Crystal & Symmetry & System & Functional & Remark & Result \\
\hline
planar-constrained hexagonal h-AlN with 8.33% of the cations replaced by Ca and 8.33% by Hf & - & clamped to the wurtzite phase's (0001) plane at +2% biaxial strain, one quasi-random Al40Ca4Hf4N48 cell & HSE06 on r2SCAN+rVV10 geometries & not checked against measurements & energy above the wurtzite film 236.8 meV per formula unit \\
clean InP(110) surface & - & O atom (in O3Ru; bonded to Ru, and to P and In of the surface) of reacted RuO4 (split into O3Ru (on In and P) and O (on In and P)), coverage 0.68 per nm² & r2SCAN ΔSCF on r2SCAN+rVV10 geometries & not checked against measurements; other products may be lower & O 1s binding energy shift relative to O bonded to Ru in gas-phase RuO4 -2.74 eV; O 1s binding-energy shift excluding final-state relaxation, relative to O bound to Ru in gaseous RuO4 -1.12 eV; O 1s BE shift due to final-state effects, referenced to O bound to Ru in RuO4 vapor -1.62 eV \\
RhF4(ad) → RhF3(ad) + F(ad) on Al/Rh-terminated RhAl(110) precovered with 7.9 × 10¹⁴ C atoms/cm² & - & 1.01 nm² cell & rev-vdW-DF2 & this method puts whole depositions too far uphill; the surface itself rearranges; the layer rearranges into a lower form than its reference; a bond is so stretched that an adsorbate may be little more than its pieces; an adsorbed state may be short-lived; the layer rearranges into a higher form than its reference, and a lower one may exist; the layer has a lower arrangement that the search missed; may include a further rebuilding of the surface; the layer is metastable & reaction energy with each species adsorbed separately -1.86 eV \\
Si & - & substitutional carbon next to substitutional platinum (CSi–PtSi), in its lowest form at each charge & r2SCAN & - & ε(0/-1) − E_v 0.74 eV; dε(0/-1)/dP, referenced to the VBM 1 meV/GPa; pressure coefficient of the energy separation from the (0/-1) level up to the CBM -19 meV/GPa \\
adsorbate-free hexagonal La2O3(0001) & - & etch step CH3F(g) → CH3 (on 1 O) + F (on 3 La), with the surface's La-O formed (CH3F breaking its C-F bond), 1.20 nm² cell & r2SCAN+rVV10 & - & pre-reaction highest occupied energy level of the slab with respect to vacuum -5.80 eV; vacuum-aligned LUMO level of the starting slab -1.34 eV; out-of-plane dipole change per cell at the transition state (relative to the surface before reaction, positive outwards) 0.31 e Å \\
C on Si's site with added H near the interface of nitrided SiO2 on 4H-SiC(11-20) & - & 0.9 Å into the 4H-SiC from interface 1 & r2SCAN & one site in one model; the passivant doesn't stay bonded at the defect; the same calculation in HSE06 missed its lab check & Fermi level above the 4H-SiC VBM at which charge states +1 and 0 have equal formation energy 1.76 eV; Fermi level above the 4H-SiC VBM at which charge states 0 and -1 have equal formation energy 1.92 eV \\
hydroxylated α-Al2O3 (0001) with a bridging OH density of 15.3 nm⁻² & - & reaction OH* + N2H4 → NHNH2* + H2O (surface group's replacement), 1.37 nm² cell & transition-state theory on RPBE//r2SCAN+rVV10 & not checked against measurements; a higher saddle may lie on the way; the product isn't quite the equation's & log10 of the first-order rate constant in s⁻¹ for barrier crossing from the adsorbed state at 100 °C -17.9; log10 of the first-order rate constant in s⁻¹ for barrier crossing from the adsorbed state at 200 °C -11.2; log10 of the first-order rate constant in s⁻¹ for barrier crossing from the adsorbed state at 300 °C -6.9 \\
Ga-Zn-O in the amorphous phase (Ga:Zn at. ratio 5:1) & - & O atom (bonded to 3 Ga; 2.72 Å from the defect) at an O vacancy holding one H (charge -1; as H on metal; the missing O was bonded to 3 Ga; nearest metals Ga at 1.6 Å, Ga at 1.7 Å, Ga at 2.1 Å, Ga at 3.2 Å and Ga at 3.6 Å) & HSE06 on r2SCAN geometries & such values missed their lab check; a learned potential made the glass; metals trap two of the electrons & ¹⁷O quadrupole coupling C_Q (eQV_zz/h) 5.14 MHz \\
isolated chlorine adatom on an unsupported 2H-WSe2 monolayer & - & - & dielectric-dependent range-separated hybrid r2SCAN & a charge is only barely stable; such values missed their lab check & ε(+1/0) − E_v 0.12 eV; E_c − ε(+1/0) 2.45 eV; CTL (+1/0) w.r.t. vacuum -5.64 eV \\
AlH2* + CuI* → AlH2I* + Cu* step on the (001) facet of the η2 phase of CuAl with Al/Cu termination, Miller indices referred to axes b < c < a & - & - & r2SCAN+rVV10//rev-vdW-DF2 & this method puts whole depositions too far uphill & reaction energy with each species adsorbed separately 0.54 eV \\
reaction Cu(hfac)(vtms)(g) + 1/2 chd(g) → Cu(s) + Hhfac(g) + vtms(g) + 1/2 C6H6(g) & - & Hhfac: hexafluoroacetylacetone (enol), chd: 1,3-cyclohexadiene, hfac: hexafluoroacetylacetonate, vtms: vinyltrimethylsilane, SiC5H12 & RPBE//rev-vdW-DF2 & this method missed its lab check, putting depositions too far uphill & reaction energy from total electronic energies -0.25 eV; Gibbs reaction energy at 200 °C, all gases at 1 bar each -1.13 eV; Gibbs reaction energy at 300 °C, all gases at 1 bar each -1.30 eV; Gibbs reaction energy at 400 °C, all gases at 1 bar each -1.46 eV \\
amorphous Zr2Al2O7 & - & reaction Al-O + H2 → Al-H + H-O of one molecule with one Al-O bond, at one 2.08 Å bond picked as typical, with the attacked Al bonded to 5 O, and the leaving O to 2 Al and 2 Zr at angles of 91°, 94° and 109° to the bond & transition-state theory on r2SCAN+rVV10 & not checked against measurements; a learned potential made the glass; other bonds change too; a higher saddle may lie on the way; no tunnelling or back reaction & log10 of the pre-exponential factor in s⁻¹ at 25 °C, including the zero-point contribution 12.9; log10 of the pre-exponential factor in s⁻¹ at 400 °C, including the zero-point contribution 12.8; log10 of the pre-exponential factor in s⁻¹ at 900 °C, including the zero-point contribution 12.6 \\
isolated Ta adatom on Ti(0001) under 3% biaxial compressive strain & - & - & PBEsol & not checked against measurements; the program warned about an electronic state; the clean slab's structure differs between functionals & adatom migration barrier for hopping in the most favorable direction 0.125 eV \\
post-reaction complex of the gas-phase protolysis PtF5I + HI → PtF4I2 + HF & - & triplet & ωB97X-D3(BJ) & - & Pt-F internuclear distance for the bond broken in going from reactants to products 3.37 angstrom; platinum-fluorine bond order from Mayer analysis for the bond that the reaction breaks 0.03; H-I internuclear distance for the bond broken in going from reactants to products 2.82 angstrom; hydrogen-iodine bond order from Mayer analysis for the bond that the reaction breaks 0.00; Pt-I bond distance (bond that forms during the reaction) 2.55 angstrom; MBO(Pt–I) for the bond formed during the reaction 0.68 \\
Y2Si2O7 with an amorphous structure & - & one Kr atom, at one cell's bottleneck, in a ring of 4 Y, 3 Si and 7 O atoms, centred 0.24 Å from the nearest atom of the undisturbed glass, closest contact Kr to O 2.57 Å & rev-vdW-DF2 on r2SCAN+rVV10 geometries & not checked against measurements; a learned potential made the glass; bonds of the glass change; a lower path may be missing & permeation activation energy E_P (maximum along the most favorable pathway through the glass, measured from the free gas) 4.52 eV; diffusion energy barrier ΔE_diff (top of the easiest pathway through the glass, with the lowest-energy site as zero) 3.82 eV \\
α-cristobalite SiO2(101) surface with a single-silanol density of 4.9 nm⁻² & - & reaction O-SiMe3* + Ta(NMe2)5 → O-Ta(NMe2)4* + SiMe3(NMe2) (inhibitor's displacement; following O-H* + SiMe3(NMe2) → O-SiMe3* + HNMe2; the grafted Si is bonded to one O of the surface), 1.63 nm² cell & ωB97M-V//r2SCAN+rVV10 & not checked against measurements; a lower path may exist; the saddle covers only part of the step & activation energy with respect to the adsorbed reactant 2.83 eV; saddle-point energy relative to the separated reactants 1.77 eV; reverse activation energy from the adsorbed products 2.60 eV; overall energy barrier including desorption (largest rise from any state to a later one) 2.83 eV \\
heterostructure of monolayer ZrS2 on polar monolayer CuBiP2S6 & - & √3×√3 on 1×1 cells, rotated by 30°, the polar layer strained to fit, the polar layer's dipole towards ZrS2, which lies on its side with the Cu & optB86b-vdW & not checked against measurements & interlayer distance between facing atomic planes 2.990 angstrom; electrostatic potential difference (top vacuum minus bottom vacuum) 0.245 V \\
GaN(0001) with 75% of the surface Ga atoms terminated by OH and 25% by H2O, after adsorption of 1.9 HCl/nm² & - & reaction HCl(g) → HCl(surface, split or whole), 1.05 nm² cell & RPBE//r2SCAN+rVV10 & not checked against measurements; a rebuilt layer, which a real surface needn't reach; the polar slab has an unscreened field; the starting surface has a lower form & mean energy change of the reaction on going from zero to this coverage -1.57 eV; average reaction energy from 1.0 per nm² to this coverage -2.26 eV \\
bare tetragonal SrTiO3(001), SrO-ended & - & ordered monolayer of the phosphonic acid C18H39O3P (R-PO(OH)2 → RPO3H* + H*, R = octadecyl, H* on a surface anion), 3.3 molecules per nm², 1 per cell & optB88-vdW on rev-vdW-DF2 geometries & this kind of calculation missed its lab check; such changes were mostly too negative; protons moved, so the layer isn't quite the equation's product; includes a rearrangement of the surface & coating-induced work function change Δφ from the vacuum level shift under flat-band conditions 1.57 eV \\
clean a-HfO2 slab & - & C atom (in C5H7O2; bonded to O and 2 C; one of 2 alike) of reacted acetylacetone (enol) (split into C5H7O2 (on Hf) and H (on O)), coverage 0.84 per nm² & HSE06 ΔSCF on r2SCAN+rVV10 geometries & its lab check passed, but had no case like this; one small patch, and a learned potential made the glass; other products may be lower; less sure, as electrons probably drifted into a level that the hole pulls down & E_B(C 1s) (adsorbate-free surface E_vac = 0, calibrated to one experimental line) 293.27 eV \\
Cr/Au(100), single adatom at a close-packed step & - & - & RPBE & - & adsorption energy difference between the foot of the step and the terrace (step minus terrace, negative if the step is favored) -0.226 eV \\
m-ZrO2 & - & chlorine-on-oxygen substitution next to a fluorine-on-oxygen substitution (ClO–FO), charge +1, spin 1/2, on the O site with 3 Zr at a mean 2.09 Å and the O site with 3 Zr at a mean 2.09 Å, about C1 symmetry, nucleus: Zr with 5 O at 2.11 to 2.21 Å, 1 F at 2.30 Å and 1 Cl at 2.45 Å, with the most spin & PBEsol on HSE06 geometries & - & integrated spin magnetization in the atom's Voronoi volume 0.343 electrons \\
inward diffusion of N at the Si-terminated hexagonal MoSi2(10-11) surface & - & the most weakly bound atom of an adsorbed layer of 9.8 N atoms/nm² (7 per cell), with the others left on the surface, from its most stable site up to 2.15 Å deep to that 2.15 to 4.3 Å deep & rev-vdW-DF2 + harmonic transition-state theory & not checked against measurements; the layer reconstructs the surface, and other reconstructions may be lower; a whole plane shifted sideways, so it may depend on the slab's size & log₁₀[k(200 °C)/s⁻¹] -13.6; log₁₀[k(300 °C)/s⁻¹] -8.9; log₁₀[k(400 °C)/s⁻¹] -5.7 \\
an extra Sn atom in amorphous Zr2Al2O7 & - & Fermi level at mid-gap & HSE06 on r2SCAN geometries & not checked against measurements; a learned potential made the glass & most stable charge state 4 e \\
NH2* → NH* + H* on the Al-terminated D0₂₃ ZrAl3(110) surface & - & - & rev-vdW-DF2 & not checked against measurements & reaction energy with each species adsorbed separately 0.17 eV \\
a Ge dangling bond (backed by three Ge) with added Cl near the interface of Al2O3 on Ge(001) & - & 0.3 Å into the Ge from interface 1, the upper (001) face of Ge against Al2O3 & r2SCAN & one site in one model; includes a wider rearrangement of the stack; the site was built around H, so may be tight; a lower structure may be missing; the passivant also bonds to other atoms; not checked against measurements & passivation reaction energy ΔE_r (products minus reactants, Cl2 molecules as the atom reservoir, E_F at mid-gap of Ge) -0.18 eV; energy of the passivation reaction consuming HCl and liberating 1/2 H2, for a Fermi level in the middle of the Ge gap (negative values exothermic) 0.79 eV \\
amorphous HfO2 on an amorphous InGaZnO4 substrate & - & O atom (bonded to 2 Ga at 1.91 to 2.02 Å and 2 In at 2.17 to 2.48 Å; 4.4 Å from the defect's centre; 4.4 Å into the amorphous InGaZnO4 from the interface) at an O vacancy (charge +2; 0.9 Å into the amorphous InGaZnO4 from the interface) in a stack & HSE06 ΔSCF & atoms' shifts narrowly missed their lab check; one small model of the interface; includes a wider rearrangement of the stack & oxygen 1s binding energy minus its average over the interior of the amorphous InGaZnO4 lacking the defect 0.93 eV \\
ZnO & - & copper-on-zinc substitution next to an indium-on-zinc substitution (CuZn–InZn), charge +1, spin 1/2, about C1 symmetry, nucleus: O with 4 Zn at 1.96 to 1.97 Å, 5.03 Å from the atom with the most spin & DD-PBE0 on HSE06 geometries & - & Fermi contact hyperfine coupling a_iso of ¹⁷O -1.23 MHz; anisotropic part b of the ¹⁷O hyperfine interaction (A∥ = a_iso + 2b) -0.56 MHz; C_Q(¹⁷O) -0.42 MHz; integrated spin magnetization in the atom's Voronoi volume 0.003 electrons \\
wurtzite AlN & P63mc & Mg on Al's site next to Zn on Al's site, charge +1, spin 3/2, about C1 symmetry, nucleus: N with 2 Al at 1.87 Å, 1 Zn at 2.00 Å and 1 Mg at 2.04 Å, 3.31 Å from the atom with the most spin & PBEsol on HSE06 geometries & the ground state is unsure & isotropic ¹⁴N hfcc 3.16 MHz; dipolar hyperfine coupling T of ¹⁴N (A∥ = A_iso + 2T) 5.69 MHz; ¹⁴N nuclear quadrupole coupling constant 2.98 MHz; integrated spin magnetization in the atom's Voronoi volume 0.463 electrons \\
thermal ALD of IrSi on Si-terminated IrSi(011) (axes b < a < c) from Ir(acac)(CO)2, then SiH2I2 & - & doses: 10 Pa for 2 s then 100 Pa for 10 s, with 5 s purges, acac: acetylacetonate & a mean-field microkinetic model on RPBE//rev-vdW-DF2 (worse than guessing on published processes) & this model missed its lab check; growth from the precursor alone may be false; the precursor already loosens a ligand as it lands; the model has no sink for the precursor's carbon, so any that stays limits growth; some by-products' volatility is assumed; saturation is unsure, as dense layers rebuild the surface; no growth of IrSi, with solid SiO2 favoured; that may be false, as this functional puts deposition too far uphill; not yet steady & net number of Si atoms deposited per unit area per cycle at 200 °C 0.016 atoms/nm² \\
gas-phase dissociative ionization e⁻ + BMe3(SMe2) → BMe2(SMe2)⁺ + CH3 + 2 e⁻ & - & - & PBE0-D3(BJ)//ωB97X-D3(BJ) & not checked against measurements & reaction threshold energy from thermochemistry at 0 K 8.58 eV \\
surface reaction Ir(CH2CHCH2)(CO)3_ads → Ir(CH2CCH2)(CO)3_ads + H_ads on Ir(211) with 7.7 × 10¹⁴ cm⁻² of preadsorbed O & - & 1.82 nm² cell & harmonic transition-state theory on rev-vdW-DF2 & this method missed its lab check on clean surfaces' barriers; an adsorbed state may be short-lived; it may split as it lands; the barrier may be too high, as the path starts above the reactants' lowest state; may be too fast, as any rise to the separated fragments isn't counted & lg(k_fwd/s⁻¹) at 200 °C 5.5; lg(k_fwd/s⁻¹) at 300 °C 6.8; lg(k_fwd/s⁻¹) at 400 °C 7.7 \\